| crystal | symmetry | theory | result |
|---|---|---|---|
| AlBeP<sub>3</sub>Si | Cc | r2SCAN | mean bond length at the P site for 4-fold coordination 2.271 Å |
| Al<sub>4</sub>AsIn<sub>2</sub>P<sub>3</sub>Sb<sub>2</sub> | C2 | HSE06 | mean bond length at the P site for 4-fold coordination 2.450 Å; mean bond length at the As site for 4-fold coordination 2.550 Å |
| As<sub>2</sub>CdIn<sub>2</sub>P<sub>2</sub>Si | Fmm2 | HSE06 | mean bond length at the P site for 4-fold coordination 2.502 Å |
| ordered GaAs<sub>0.25</sub>P<sub>0.75</sub> | Amm2 | HSE06 | mean bond length at the P site for 4-fold coordination 2.381 Å |
| B6AsP3Sb2 | P1 | r2SCAN | mean bond length at the P site for 4-fold coordination 1.992 Å |
| Al<sub>7</sub>InN<sub>5</sub>P<sub>3</sub> | Pm | r2SCAN | mean bond length at the P site for 4-fold coordination 2.278 Å |
| Be2Si2As3P | C2 | r2SCAN | mean bond length at the P site for 4-fold coordination 2.227 Å; mean bond length at the As site for 4-fold coordination 2.305 Å |
| Al2Si2AsP | Cm | r2SCAN | mean bond length at the P site for 4-fold coordination 2.366 Å; mean bond length at the As site for 4-fold coordination 2.431 Å |